formula & space group & system & functional & remark & result \\
\hline
Zr-Nb-Fe compound Zr3NbFe2 & P4/mmm & keeping the Ti3NbFe2 lattice & SevenNet-0 (machine-learned potential) & - & C44 15.63 GPa; Poisson's ratio from the Hill-averaged bulk and shear moduli 0.474; polycrystalline P-wave velocity 6.339 km s⁻¹; transverse wave speed cT in a polycrystalline solid 1.418 km s⁻¹; θD from elastic constants 197.3 K \\
K4Ge4As2SbP & Cm & - & PET-OMat-S (machine-learned potential) & - & ΔHf -0.28 eV/atom \\
SrPt4Sb6 & C2/c & - & MACE-MPA-0 (machine-learned potential) & - & ΔHf -0.60 eV/atom \\
In2SnS (indium tin sulfide) & Pmn21 & - & PET-OMAD-S (machine-learned potential) & - & V/N 30.2 A^3/atom \\
Sr2NiReO6 & Fm-3m & - & LAK & - & electronic density of states near the Fermi level (within about 0.2 eV) 0.455 states/eV per atom; spin polarisation of the electronic states near the Fermi level 100 %; maximum local spin moment 1.734 Bohr magnetons \\
Ti2Se3Te & P-6m2 & - & PBEsol+SOC & - & electronic density of states near the Fermi level (within about 0.4 eV) 0.684 states/eV per atom \\
Zr3HfSb2P2 & P3m1 & - & PBEsol & - & C33 209.3 GPa; C44 122.3 GPa; Poisson's ratio from the Hill-averaged bulk and shear moduli 0.259; polycrystalline P-wave velocity 5.393 km s⁻¹; transverse wave speed cT in a polycrystalline solid 3.078 km s⁻¹; θD from elastic constants 372.3 K \\
Mg3Cu2Hg2P4 (magnesium copper mercury phosphide) & P-3m1 & - & PBEsol & - & ΔHf -0.23 eV/atom \\
Mn-Sn compound Mn3Sn & P63/mmc & at 4 GPa & rVV10 & - & V/N 13.7 A^3/atom \\
CuAgSr2S2F2 & P-4m2 & - & rSCAN & - & effective mass of electrons 0.36 m_0 \\
CsRbNiI5 (cesium rubidium nickel iodide) & Imm2 & - & r2SCAN & - & effective mass of electrons 1.41 m_0 \\
Ga3SbAs4 & P3m1 & - & GFN1-xTB (tight binding) & without LO-TO splitting & maximum zone-center phonon frequency (no LO-TO splitting) 241 cm^-1 \\